At the r2SCAN+rVV10 level, pseudomorphic W/MgO(100) with a clean substrate surface (coverage of 1 monolayer) shows a WF of 5.18 eV, a minimum interatomic distance between the first monolayer and substrate O of 2.15 Å, a net Bader charge per atom of the first layer of -0.10 e, an absolute Hirshfeld spin moment per atom of the top layer of 0.00 μ_B and a top-layer d-band center, εd − EF of -0.05 eV. At the PBEsol on rescaled r2SCAN geometries level, a self-supporting film (orientation (111), thickness 1.86 nm) of Cu (copper) (space group Fm-3m) (slab of 9 atomic layers, ordered O adlayer (9 atoms/nm²) on the top surface) (remark: this method missed its lab check on elements' work functions) shows a WF (avg. of top and bottom faces) of 5.74 eV. According to RPBE on rescaled r2SCAN geometries, a freestanding nanowire (growth direction [100], diameter 1 nm) of Ir (iridium) (space group Fm-3m) (21 atoms/cell) (remark: this method missed its lab check on elements' work functions) has a work function Φ of 4.99 eV. At the r2SCAN+rVV10 level, initially clean NiSi(010) (Pnma setting, b the shortest axis) after adsorption of 21.3 H/nm² (lateral cell area of 1.13 nm²) (remark: a rebuilt layer, which a real surface needn't reach; the starting surface has a lower form) shows a WF of 4.66 eV and a work function change relative to the unmodified surface of -0.12 eV. At the RPBE//r2SCAN+rVV10 level, initially bare Mo(100), after adsorbing 20.2 F per nm² (0.79 nm² cell) (remark: a rebuilt layer, which a real surface needn't reach; r2SCAN+rVV10 missed its lab check on level shifts; r2SCAN+rVV10's magnetism here may be an artefact) shows a WF of 6.05 eV and a work function change relative to the unmodified surface of 2.14 eV. According to RPBE on rescaled r2SCAN geometries, a self-supporting film (orientation (111), thickness 0.78 nm) of RuAl (ruthenium monoaluminide) (space group Pm-3m) (9 atomic planes, Al termination on each side, ordered O adsorption on the top surface at 6.5 atoms nm⁻²) (remark: this method missed its lab check on elements' work functions) has a WF (avg. of top and bottom faces) of 5.03 eV. According to r2SCAN+rVV10, a coherent epitaxial Rh film on V(110) (2 ML thick) (remark: the slab's magnetism may be an artefact) has a WF of 5.34 eV, a closest film–substrate contact to V, first film layer of 2.52 Å, a net Bader charge per atom of the first layer of -0.39 e, an absolute Hirshfeld spin moment per atom of the top layer of 0.89 μ_B and a top-layer d-band center, εd − EF of -1.88 eV. According to r2SCAN+rVV10, a coherent epitaxial Ru film on Rh(100) (2 ML thick) has a WF of 4.92 eV, a minimum interatomic distance between the first monolayer and substrate Rh of 2.71 Å, a net Bader charge per atom of the first layer of 0.15 e, an absolute Hirshfeld spin moment per atom of the top layer of 0.00 μ_B and a top-layer d-band center, εd − EF of -1.49 eV. At the rev-vdW-DF2 level, CO adsorbed on Co/Si-terminated CoSi2(110) (simulation cell of 1.21 nm² in the surface plane) shows a work function at an adsorbate density of 9.9 nm⁻² of 6.52 eV, a q_Bader per adsorbate (average, 9.9 nm⁻²) of -0.55 e, a work function at an adsorbate density of 10.7 nm⁻² of 6.42 eV and a q_Bader per adsorbate (average, 10.7 nm⁻²) of -0.53 e. At the RPBE on rescaled r2SCAN geometries level, a freestanding nanowire (growth direction [0001], diameter 0.64 nm) of Os (osmium) (space group P6_3/mmc) (10 atoms/cell) (remark: this method missed its lab check on elements' work functions) shows a work function Φ of 4.56 eV. According to rev-vdW-DF2, Rh(211) slab with a CH adsorbate layer (simulation cell of 1.07 nm² in the surface plane) has a work function at an adsorbate density of 16.9 nm⁻² of 3.28 eV and a q_Bader per adsorbate (average, 16.9 nm⁻²) of -0.25 e. According to rev-vdW-DF2, Ru(0001) slab with a N(CH3)3 adsorbate layer (simulation cell of 1.02 nm² in the surface plane) has a work function at an adsorbate density of 1.0 nm⁻² of 4.12 eV, a q_Bader per adsorbate (average, 1.0 nm⁻²) of 0.08 e, a work function at an adsorbate density of 2.0 nm⁻² of 3.41 eV, a q_Bader per adsorbate (average, 2.0 nm⁻²) of 0.03 e, a work function at an adsorbate density of 2.9 nm⁻² of 2.95 eV and a q_Bader per adsorbate (average, 2.9 nm⁻²) of 0.00 e. At the rev-vdW-DF2 level, one titanium atom on free-standing monolayer 1H-TaS2 with oxygen in place of one sulfur of the upper face (deposited from above, final relaxed position, 48 atoms in the periodic sheet) shows an adatom-side work function of 5.38 eV. According to r2SCAN+rVV10, a coherent epitaxial Rh film on Cu(110) (coverage of 1 monolayer) has a WF of 4.88 eV, a minimum interatomic distance between the first monolayer and substrate Cu of 2.55 Å, a net Bader charge per atom of the first layer of -0.17 e, an absolute Hirshfeld spin moment per atom of the top layer of 0.79 μ_B and a top-layer d-band center, εd − EF of -1.60 eV. According to rev-vdW-DF2//r2SCAN+rVV10, I/Al(110) with 13.3 I atoms nm⁻² adsorbed on the originally clean surface (lateral cell area of 0.90 nm²) (remark: a rebuilt layer, which a real surface needn't reach; r2SCAN+rVV10 missed its lab check on level shifts) has a WF of 4.20 eV and a work function change relative to the unmodified surface of -0.06 eV. According to rev-vdW-DF2, CH adsorbed on N/Ti-terminated TiN(100) (simulation cell of 1.07 nm² in the surface plane) has a work function at an adsorbate density of 7.5 nm⁻² of 4.07 eV, a q_Bader per adsorbate (average, 7.5 nm⁻²) of -0.28 e, a work function at an adsorbate density of 9.3 nm⁻² of 3.90 eV, a q_Bader per adsorbate (average, 9.3 nm⁻²) of -0.25 e, a work function at an adsorbate density of 11.2 nm⁻² of 3.81 eV and a q_Bader per adsorbate (average, 11.2 nm⁻²) of -0.24 e. At the rev-vdW-DF2 level, an adlayer of NH on the Al termination of Al3Ta(110) (simulation cell of 1.4 nm² in the surface plane) (remark: lies above a mixture of thinner and denser layers in rev-vdW-DF2) shows a work function at an adsorbate density of 6.5 nm⁻² of 2.99 eV. At the PBEsol on rescaled r2SCAN geometries level, a self-supporting film (orientation (111), thickness 1.24 nm) of TiSi2 (titanium disilicide) (space group Fddd) (cell axes a, b, c in order of increasing length, atomic layers: 20, termination: Si on both faces, unrelaxed outermost Si–Si interlayer spacing: 0.28 Å) (remark: this method missed its lab check on elements' work functions; partly reconstructed from the ideal cut) shows a work function Φ of 4.97 eV. According to r2SCAN+rVV10, a coherent epitaxial Ir film on Hf(0001) (3 ML thick) (remark: the slab's magnetism may be an artefact) has a WF of 4.95 eV, a minimum interatomic distance between the first monolayer and substrate Hf of 2.70 Å, an absolute Hirshfeld spin moment per atom of the top layer of 1.12 μ_B and a top-layer d-band center, εd − EF of -1.90 eV. According to rev-vdW-DF2, an adlayer of NH3 on Ni(111) (0.85 nm² cell) has a work function at an adsorbate density of 1.2 nm⁻² of 4.24 eV, a q_Bader per adsorbate (average, 1.2 nm⁻²) of 0.14 e, a work function at an adsorbate density of 2.4 nm⁻² of 3.42 eV, a q_Bader per adsorbate (average, 2.4 nm⁻²) of 0.10 e, a work function at an adsorbate density of 3.5 nm⁻² of 2.87 eV and a q_Bader per adsorbate (average, 3.5 nm⁻²) of 0.07 e. According to RPBE on rescaled r2SCAN geometries, a self-supporting film (orientation (100), thickness 0.72 nm) of NiAl (nickel monoaluminide) (space group Pm-3m) (5 atomic planes, Al termination on each side, ordered Cl adsorption on the top surface at 6.1 atoms nm⁻²) (remark: this method missed its lab check on elements' work functions) has a WF (avg. of top and bottom faces) of 4.69 eV. At the r2SCAN meta-GGA level, a free-standing 0.95 nm diameter [110] nanowire of Al3Sc (space group Pm-3m) (24 atoms per repeat, as Al18Sc6) (remark: this method missed its lab check on elements' work functions) shows a work function Φ of 3.85 eV. According to r2SCAN+rVV10, pseudomorphic Rh on bare cubic TaN(100) (3 monolayers) (remark: includes a change of the substrate itself; a form with a torn or sheared substrate is lower; a soft, vacancy-free slab, unlike the real crystal; the slab's layers can slide, which moves energies by 0.2 eV) has a WF of 4.38 eV, a minimum interatomic distance between the first monolayer and substrate N of 2.08 Å, a net Bader charge per atom of the first layer of -0.31 e, an absolute Hirshfeld spin moment per atom of the top layer of 0.71 μ_B and a top-layer d-band center, εd − EF of -1.94 eV. According to rev-vdW-DF2, the bromine adatom layer on (010)-oriented ScSi with Sc/Si surface termination (axes chosen so that c < a < b) (simulation cell of 1.16 nm² in the surface plane) (remark: the surface itself rearranges; at best metastable in rev-vdW-DF2; the program warned about an electronic state) has a work function at an adsorbate density of 10.3 nm⁻² of 5.55 eV and a q_Bader per adsorbate (average, 10.3 nm⁻²) of -0.55 e. According to rev-vdW-DF2, an adsorbed layer of CHC on Si-terminated MnP-type RhSi(011), indexed with b < a < c (simulation cell of 1.58 nm² in the surface plane) has a work function at an adsorbate density of 0.6 nm⁻² of 4.75 eV, a q_Bader per adsorbate (average, 0.6 nm⁻²) of -1.68 e, a work function at an adsorbate density of 2.5 nm⁻² of 4.48 eV, a q_Bader per adsorbate (average, 2.5 nm⁻²) of -1.69 e, a work function at an adsorbate density of 3.2 nm⁻² of 4.37 eV and a q_Bader per adsorbate (average, 3.2 nm⁻²) of -1.43 e. According to rev-vdW-DF2, atomic Si adlayer on Co(0001) (simulation cell of 0.85 nm² in the surface plane) (remark: lies above a mixture of thinner and denser layers in rev-vdW-DF2) has a work function at an adsorbate density of 4.7 nm⁻² of 5.07 eV, a q_Bader per adsorbate (average, 4.7 nm⁻²) of 0.19 e, a work function at an adsorbate density of 7.1 nm⁻² of 4.97 eV, a q_Bader per adsorbate (average, 7.1 nm⁻²) of 0.20 e, a work function at an adsorbate density of 9.4 nm⁻² of 4.95 eV and a q_Bader per adsorbate (average, 9.4 nm⁻²) of 0.16 e. According to RPBE on rescaled r2SCAN geometries, a self-supporting film (orientation (11-20), thickness 1.13 nm) of MoP (molybdenum monophosphide) (space group P-6m2) (7-layer slab) (remark: this method missed its lab check on elements' work functions) has a work function Φ of 4.42 eV. According to r2SCAN meta-GGA, a free-standing 1.65 nm diameter [110] nanowire of WSi2 (space group I4/mmm) (72 atoms per repeat, as W24Si48) (remark: this method missed its lab check on elements' work functions; magnetic here, unlike the bulk, perhaps spuriously) has a work function Φ of 4.48 eV. According to r2SCAN meta-GGA, a free-standing 3.01 nm thick (100) film of W (space group Im-3m) (19 atomic layers) (remark: this method missed its lab check on elements' work functions) has a work function Φ of 4.07 eV. At the PBEsol on rescaled r2SCAN geometries level, a freestanding nanowire (growth direction [110], diameter 1.03 nm) of Ag (elemental silver) (space group Fm-3m) (14 atoms/cell) (remark: this method missed its lab check on elements' work functions) shows a work function Φ of 4.34 eV. According to r2SCAN+rVV10, Cr adatom on free-standing graphene with a divacancy (as adsorbed, periodic sheet model with 70 atoms) has an adatom-side work function of 4.16 eV. According to r2SCAN+rVV10, a coherent epitaxial Zn film on Rh(111) (3 ML thick) (remark: the slab's magnetism may be an artefact) has a WF of 4.40 eV, a minimum interatomic distance between the first monolayer and substrate Rh of 2.60 Å, a net Bader charge per atom of the first layer of 0.18 e and an absolute Hirshfeld spin moment per atom of the top layer of 0.00 μ_B.